| Crystal | Space group | System | Functional | Remark | Result | observed |
|---|---|---|---|---|---|---|
| LaPd₆Si₄ | P6̄m2 | substitutional Ga on the Si site (GaSi) (9-fold site), 1 in 12 | r2SCAN | - | density of states within about 0.4 eV of the Fermi energy 0.406 states/eV per atom | - |
| HfPdSn | P6₃mc | substitutional Mo on the Hf site (MoHf), 1 in 12 | r2SCAN+SOC | - | density of states within about 0.4 eV of the Fermi energy 0.297 states/eV per atom | - |
| BaSnO₃ | C2/c | (001) surface plane, 11.0 Å film | PBEsol | - | ionization potential (IP) 4.66 eV | BaSnO3 (Pm-3m): ionisation energy = 7.01 eV |
| L12 TaRh₃ | Pm3̄m | substitutional Sb on the Ta site (SbTa), 1 in 8 | r2SCAN | - | substitutional energy 1.49 eV | - |
| Y₂MnGa₃ | P6₃/mmc | (101̄0) surface plane, 4.8 Å film | HSE06 | doubtful: it includes the strain energy of another functional's geometry | specific surface energy 1.08 J/m^2 | - |
| Al | I4/mmm | (110) surface plane, 10.0 Å film | optB86b-vdW | doubtful | density of states within about 0.2 eV of the Fermi energy 0.413 states/eV per atom | - |
| L12 MnPt₃ | Pm3̄m | substitutional Co on the Mn site (CoMn), 11.1% Co | PBEsol+SOC | - | density of states within about 0.4 eV of the Fermi energy 0.901 states/eV per atom; total spin magnetic moment of the cell 36.65 μB; largest atomic spin magnetic moment 3.654 μB; largest orbital moment magnitude on any atom 0.061 μB | - |
| ZrNb₂P | Cmcm | neutral P-on-Nb antisite (PNb), 24-atom cell | PBEsol | - | density of states within about 0.4 eV of the Fermi energy 0.524 states/eV per atom | - |